DFT results

ruthenium monoaluminide (RuAl) (P2/m, No. 10) by DFT-r2SCAN => mean distance between the ruthenium site and the 12 closest atoms 2.705 Å